Calculated properties

r²SCAN run on Cu2CdSe6 in Pnnm finished: formation energy = -0.22 eV/atom
r2SCAN+rVV10 run on ZnTaO3F in P2_1 finished: formation energy = -2.76 eV/atom
r2SCAN+rVV10 run on KTl3(CO3)Cl2 in Pm finished: formation energy = -1.42 eV/atom
r²SCAN run on Na2CeO3 in Cmmm, no spin finished: formation energy = -2.66 eV/atom
r²SCAN run on Zr2NbRu in P4/mmm finished: formation energy = -0.28 eV/atom
r²SCAN run on LiSr2Ir3 in R-3m finished: formation energy = -0.29 eV/atom
r²SCAN run on trirutile LiNbWO6 finished: formation energy = -2.58 eV/atom
GGA-PBE run on CaO2H2 in Pmmn finished: formation energy = -1.78 eV/atom [experiment: CaO2H2 (P-3m1): formation enthalpy -235.58 kcal/mol (298 K)]